Calculated properties

Within LAK on r²SCAN geometries, a Zn atom (neighbours O at 1.93, 1.96 and 2.00 Å; H at 1.65 Å; nearest metal Ga at 2.81 Å; 1.65 Å from the defect) at interstitial H (charge -1; as H on metal; nearest metals Zn at 1.7 Å, Ga at 1.7 Å, Ga at 2.8 Å, Ga at 3.0 Å and Ga at 3.4 Å) in amorphous Ga-Zn oxide (Ga:Zn = 2:1) (remark: such values missed their lab check; a learned potential made the glass; usually not the lowest form at this charge) is found to have a ⁶⁷Zn quadrupole coupling constant (C_Q) of 12.1 MHz and an EFG asymmetry parameter η of 0.75.

Within HSE06 on r²SCAN geometries, a Zn atom (bonded to 4 O; 3.32 Å from the defect) at an O vacancy holding one H (charge +1; as H on metal; the missing O was bonded to 3 In and 1 Zn; nearest metals In at 2.1 Å, In at 2.2 Å, In at 2.6 Å, Zn at 3.3 Å and In at 3.4 Å) in a-InZnO (In:Zn = 5:1) (remark: such values missed their lab check; a learned potential made the glass) is found to have a ⁶⁷Zn quadrupole coupling constant (C_Q) of 36.7 MHz.